Calculated properties

Calculations on the gas-phase dissociation VCp(OH) → VCp + OH with CCSD(T)//ωB97X-D3(BJ) (remark: not checked against measurements) yield a D_0 of 5.54 eV.